CuGa3As2Se2 in P-4m2 | r²SCAN | shear modulus: 39 GPa | Young's modulus: 98 GPa
titanium gallium carbide Ti6Ga2C in P-3m1 | r²SCAN | shear modulus: 75 GPa | Young's modulus: 188 GPa
calcium scandium tin oxide Ca2Sc2Sn2O in I4/mmm | r²SCAN | shear modulus: 43 GPa | Young's modulus: 106 GPa
Ba2Mn2As2O in P63/mmc | r²SCAN+rVV10 | shear modulus: 34 GPa | Young's modulus: 85 GPa